Simulation summary

YAgSn2Se4 (P2/m) was studied in r2SCAN+rVV10, where its elastic constant (C46) equals 12.2 GPa.
CaMgSiO4 (Pnma) was studied in r²SCAN, where its mean Bader charge (Ca) equals 1.61 e, its mean Bader charge (Mg) equals 1.77 e, its mean Bader charge (Si) equals 3.30 e and its mean Bader charge (O) equals -1.67 e.